Computed values

isolated neutral Be–B atom pair, lowest electronic state found, relative to the separated-atom limit by scalar-relativistic Hartree-Fock (remark: not checked against measurements) => V(r = 1.2 Å) 4.235 eV, V(r = 1.3 Å) 2.121 eV, V(r = 1.4 Å) 0.812 eV, V(r = 1.5 Å) 0.055 eV
isolated neutral Ne–V atom pair, lowest electronic state found, relative to the separated-atom limit by scalar-relativistic r2SCAN (remark: not checked against measurements; r2SCAN's free V atom has a configuration that isn't the lowest in CCSD(T)) => V(r = 2.2 Å) 0.186 eV, V(r = 2.4 Å) 0.089 eV, V(r = 2.6 Å) 0.045 eV
an isolated pair of neutral Ga and Bi atoms, lowest electronic state found, relative to the separate atoms by scalar-relativistic r2SCAN (remark: not checked against measurements; lacks spin-orbit coupling, which matters here) => V(r = 1.8 Å) 4.971 eV, V(r = 2 Å) 1.185 eV, V(r = 2.2 Å) -0.628 eV, V(r = 2.4 Å) -1.390 eV
isolated neutral Ar–Ti atom pair, lowest electronic state found, relative to the separated-atom limit by scalar-relativistic Hartree-Fock (remark: not checked against measurements) => V(r = 0.5 Å) 869.0 eV, V(r = 0.6 Å) 525.3 eV, V(r = 0.7 Å) 329.9 eV, V(r = 0.8 Å) 204.2 eV, V(r = 0.9 Å) 130.3 eV, V(r = 1 Å) 88.12 eV
an isolated pair of neutral O and Si atoms, lowest electronic state found, relative to the separate atoms by scalar-relativistic Hartree-Fock (remark: not checked against measurements) => V(r = 0.8 Å) 72.33 eV, V(r = 0.9 Å) 38.95 eV, V(r = 1 Å) 18.40 eV, V(r = 1.1 Å) 6.553 eV, V(r = 1.2 Å) 0.043 eV, V(r = 1.3 Å) -3.244 eV
isolated neutral Nb–Te atom pair, lowest electronic state found, relative to the separated-atom limit by scalar-relativistic Hartree-Fock (remark: not checked against measurements) => V(r = 2.4 Å) -1.064 eV
an isolated pair of neutral F and Al atoms, lowest electronic state found, relative to the separate atoms by scalar-relativistic CCSD(T) (remark: not checked against measurements) => V(r = 0.1 Å) 8853.7 eV, V(r = 0.125 Å) 6217.2 eV, V(r = 0.15 Å) 4598.4 eV, V(r = 0.2 Å) 2777.4 eV, V(r = 0.25 Å) 1791.3 eV, V(r = 0.3 Å) 1192.3 eV
isolated neutral He–Mo atom pair, lowest electronic state found, relative to the separated-atom limit by scalar-relativistic CCSD(T) (remark: not checked against measurements) => V(r = 2.2 Å) 0.401 eV, V(r = 2.4 Å) 0.257 eV, V(r = 2.6 Å) 0.164 eV, V(r = 2.8 Å) 0.103 eV, V(r = 3 Å) 0.063 eV
isolated neutral Ne–S atom pair, lowest electronic state found, relative to the separated-atom limit by scalar-relativistic LDA (remark: not checked against measurements) => V(r = 0.8 Å) 85.36 eV, V(r = 0.9 Å) 50.70 eV, V(r = 1 Å) 30.86 eV, V(r = 1.1 Å) 19.20 eV, V(r = 1.2 Å) 12.20 eV, V(r = 1.3 Å) 7.917 eV
isolated neutral Si–Te atom pair, lowest electronic state found, relative to the separated-atom limit by scalar-relativistic MP2 (remark: not checked against measurements) => V(r = 0.25 Å) 7764.0 eV, V(r = 0.3 Å) 5181.3 eV, V(r = 0.35 Å) 3588.9 eV, V(r = 0.4 Å) 2529.0 eV, V(r = 0.45 Å) 1830.2 eV, V(r = 0.5 Å) 1360.5 eV
isolated neutral V–Ni atom pair, lowest electronic state found, relative to the separated-atom limit by scalar-relativistic r2SCAN (remark: not checked against measurements) => V(r = 0.2 Å) 11730.8 eV, V(r = 0.25 Å) 7115.1 eV, V(r = 0.3 Å) 4567.1 eV, V(r = 0.35 Å) 3095.1 eV, V(r = 0.4 Å) 2195.5 eV, V(r = 0.45 Å) 1575.0 eV
an isolated pair of neutral Tc and Os atoms, lowest electronic state found, relative to the separate atoms by scalar-relativistic MP2 (remark: not checked against measurements) => V(r = 0.35 Å) 10875.1 eV, V(r = 0.4 Å) 7453.0 eV